Calculations on monoclinic V3CoP4O16 (#6) with PBE+U yield a cell volume per atom of 12.0 Å³/atom.
Calculations on tetragonal SnZnO2 (#129) with rev-vdW-DF2 yield a formation enthalpy of -1.32 eV/atom.
With Stillinger-Weber (force field), we obtain for Cd6S3SeTe2 (P3m1) (-1.5% uniaxial strain along [11-20]) a cell volume per atom of 27.9 Å³/atom.
With DFT (LDA), we obtain for Na3OCl (Pm-3m) (+2% biaxial strain in the (001) plane) a low-frequency dielectric constant of 18.9.
Calculations on rhombohedral K2TaNbO6 (#160) (+1.5% biaxial strain parallel to (0001)) with PET-OMat-S (machine-learned potential) yield a cell volume per atom of 13.7 Å³/atom.
With DFT (LDA), we obtain for trigonal TiCl2 (#164) a N(E) within ~0.2 eV of EF of 0.676 states/eV per atom.
With DFT-PBE, we obtain for rhombohedral TaNbFe4In2 (#166) (same cell size and shape as TaNbFe4Al2) a calculated energy band gap of 0.00 eV.
Calculations on trigonal MgZn3O4 (#156) (under uniaxial strain of +0.8% in the [1-100] direction) with WC yield a hole effective mass (harmonic mean over directions) of 0.655 m_0.